Computed values

r2SCAN+rVV10 gives SiH2Cl2 adsorbed on bare amorphous Al2O3 (coverage 0.90 per nm², intact) (remark: one small patch, and a learned potential made the glass; at best metastable, as a reacted form is lower in r2SCAN+rVV10) an E_def,surf of 0.15 eV, a ΔE_def of the adsorbate of 0.07 eV, an E_int between the deformed adsorbate and surface of -0.87 eV, an adsorption energy contribution from nonlocal vdW correlation of -0.21 eV, a ΔZPE of adsorption of 0.02 eV and a largest harmonic wavenumber of the adsorbed species of 2329 cm⁻¹.

r2SCAN+rVV10 gives aniline adsorbed on GaN(0001), with H on three in four of the top Ga atoms (coverage 0.95 per nm², intact) (remark: the slab has an unscreened polarization field; a bond of the surface opens) an E_def,surf of 0.49 eV, a ΔE_def of the adsorbate of 0.14 eV, an E_int between the deformed adsorbate and surface of -2.54 eV and an adsorption energy contribution from nonlocal vdW correlation of -0.48 eV.